Simulation summary

rev-vdW-DF2 predicts that Al(iPr-amd)(C2H5)2 adsorbed on Al/Cu-terminated η2-CuAl(001) (axes b < c < a) (iPr-amd: N,N'-diisopropylacetamidinate) (remark: some starts fell apart, so it may be short-lived) has a shortest interfacial C–Al bond, adsorbate C to surface Al of 2.08 Å, a shortest interfacial N–Al bond, adsorbate N to surface Al of 2.03 Å, a maximum Al-C bond length within the adsorbate of 2.51 Å, a maximum C-C bond length within the adsorbate of 1.54 Å, a maximum Al-N bond length within the adsorbate of 2.02 Å and a maximum C-N bond length within the adsorbate of 1.58 Å.